We ran LDA on Na2TlPO4 (I-42m) (remark: doubtful: it includes the strain energy of another functional's geometry) and found that its formation energy from the elements is -2.19 eV/atom.
When the Pd6MnV2 (100) surface (C2/m, no. 12) (t_film = 8.1 Å) is calculated with PBEsol (remark: doubtful), the total magnetic moment per atom is 0.07 μB/atom.
We ran HSE06 on the (010) surface of Pb5Se4Te (Immm) (9.3 Å film) and found that its valence band maximum below the vacuum level is 4.79 eV.
When neutral antisite selenium on the platinum sublattice in 1T-PtSe2 (periodic cell with 27 atoms) is calculated with PBEsol (remark: doubtful), the density of states within about 0.4 eV of the Fermi energy is 0.279 states/eV per atom.
When a neutral vacancy on the cadmium sublattice in CdYb2S4 (I41/amd, no. 141) (vs. pure elements, 28 atoms/cell) is calculated with rev-vdW-DF2 (remark: doubtful: it includes the strain energy of another functional's geometry), the E_form is 3.91 eV.
We ran PET-MAD-S 1.6 (machine-learned potential) on substitutional phosphorus on the selenium site (site 1 of 3) in Sn3Pb4S4Se3 (Cm, no. 8) (on 1 of 9 sublattice sites) and found that its energy of substitution is 1.11 eV.
We ran HSE06 on a neutral Co vacancy (13-fold site) in Ti5Co6Cu (C2/m) (24-atom cell) and found that its density of states within about 0.4 eV of the Fermi energy is 0.379 states/eV per atom.
When NbTi4N5 (Fmmm, no. 69) is calculated with mBEEF, the computed energy gap is 0.00 eV.
When a neutral S vacancy (site 1 of 2) in Y6BiAs2S3 (P-1) (36-atom cell, from the pure elements) is calculated with r2SCAN, the E_form is 4.83 eV.
We ran r2SCAN on Hg2Cd2PbSe5 (P1, no. 1) and found that its computed largest eigenvalue gap in the neighborhood of the Fermi level is 1.056 eV and its computed E_gap (HOMO-LUMO) is 1.056 eV.
When the (11-20) surface of Sc2SbS (R-3m) (9.5 Å film) is calculated with r²SCAN+rVV10+SOC (remark: doubtful: it includes the strain energy of another functional's geometry), the surface energy per unit area is 1.13 J m⁻².
When the Al2Ru3Ta (110) surface (P4/mmm, no. 123) (t_film = 6.5 Å) is calculated with mBEEF (remark: doubtful), the density of states within about 0.2 eV of the Fermi energy is 0.870 states/eV per atom.
We ran r²SCAN+SOC on substitutional vanadium on the tantalum site in Ta2N (P-31m, no. 162) (on 1 of 18 sublattice sites) and found that its density of states within about 0.4 eV of the Fermi energy is 0.370 states/eV per atom.
When PtZrSnSTe4Se (Cm, no. 8) is calculated with AM05, the computed energy gap is 0.00 eV.
When neutral antisite aluminum on the gold sublattice in Al3AuZr2 (R-3m, no. 166) (periodic cell with 48 atoms) is calculated with HSE06, the density of states within about 0.4 eV of the Fermi energy is 0.500 states/eV per atom.
When the (110) surface of NbP2 (C2/m) (6.0 Å film) is calculated with r2SCAN, the computed energy gap is 0.00 eV.
When the Gd2Ge2O7 (110) surface (C2/m, no. 12) (t_film = 5.5 Å) is calculated with HSE06, the valence band maximum below the vacuum level is 7.50 eV.
When Ir2SrSi2 (I4/mmm, no. 139) is calculated with PET-OMat-S (machine-learned potential), the atomic volume is 18.1 Å³/atom.
When As substituting for Te (site 2 of 3) in 1T'-TaTe2 (C2/m) (1 in 18) is calculated with r²SCAN+D3(BJ) (remark: doubtful: the cells may differ in a second way, such as a distortion that only some of them made, so their differences needn't come from the stated change), the energy of substitution is 0.47 eV.
When Ta2Au (Fmmm) is calculated with r2SCAN, the density of states within about 0.4 eV of the Fermi energy is 0.612 states/eV per atom.
We ran BLYP on the (100) surface of Co2Pt (C2/m) (15.4 Å film) (remark: doubtful: it includes the strain energy of another functional's geometry) and found that its surface energy per unit area is 1.28 J m⁻².
When the BiAuAs (001) surface (P213, no. 198) (t_film = 9.8 Å) is calculated with r2SCAN, the vacuum work function is 4.30 eV.
When the Mg2B (11-20) surface (P-3m1, no. 164) (t_film = 6.3 Å) is calculated with rVV10, the computed energy gap is 0.00 eV.
We ran PBEsol on substitutional iridium on the platinum site in Cu3Au-type Ni3Pt (on 1 of 8 sublattice sites) and found that its density of states within about 0.4 eV of the Fermi energy is 1.547 states/eV per atom, its spin polarization near EF is -42.13 %, its total spin magnetic moment of the cell is 17.96 μB and its largest atomic spin magnetic moment is 0.668 μB.
We ran SOGGA on the NiPd2Te6 (10-10) surface (P-31m, no. 162) (t_film = 11.9 Å) and found that its computed energy gap is 0.00 eV.
When Cl substituting for F (site 6 of 6) in ZnAs2F12 (P-1) (1 in 36) is calculated with r²SCAN+D3(BJ) (remark: doubtful: it includes the strain energy of another functional's geometry), the energy of substitution is 2.24 eV.
When Hg substituting for Al (6-fold site) in Ba3Mg2Al7 (R-3m) (1 in 28) is calculated with HSE06, the density of states within about 0.4 eV of the Fermi energy is 0.396 states/eV per atom.
When a neutral vacancy on the scandium sublattice (8-fold site) in CuIr2Sc3 (P4/mmm, no. 123) (vs. pure elements, 24 atoms/cell) is calculated with HSE06 (remark: doubtful: it includes the strain energy of another functional's geometry), the E_form is 4.63 eV.
When Li3Lu3Se5S (Cm) is calculated with PBEsol, the atomic volume is 20.9 Å³/atom.
When a neutral vacancy on the copper sublattice (7-fold site) in Y2Cu2GeSn (P3m1, no. 156) (periodic cell with 24 atoms) is calculated with r2SCAN, the mean radial shift ⟨Δr⟩ of the defect's first neighbours (negative if inward) is -0.049 Å and the largest atomic shift in the host crystal is 0.128 Å.
We ran HISS on substitutional niobium on the hafnium site (site 3 of 4) in Hf4SSe7 (Pm, no. 6) (on 1 of 8 sublattice sites) and found that its computed E_gap (HOMO-LUMO) is 0.000 eV.
We ran HISS on the L12 Rh3Ta (111) surface (Pm-3m, no. 221) (t_film = 13.3 Å) (remark: doubtful: it includes the strain energy of another functional's geometry) and found that its surface energy per unit area is 2.87 J m⁻².